Simulation summary

Compound; System; Method; Remark; Core-level Rh 3d5/2 binding energy (from the Fermi level, calibrated to one measured line) [eV]; Core-level Rh 3d5/2 binding-energy shift (relative to the substrate's own line) [eV]
adsorbate-free Rh(111); "surface Rh atom (bonded to 2 H and 9 Rh; 0.1 Å above the adsorbate-free surface's top heavy atom; one of 6 alike) beside reacted trisilylamine (split into H3NSi3 (on Rh) and 6 × H (on Rh)), coverage 1.01 per nm²"; RPBE ΔSCF on r²SCAN+rVV10 geometries; "its lab check passed, but had no case like this; other products may be lower"; 306.83; -0.39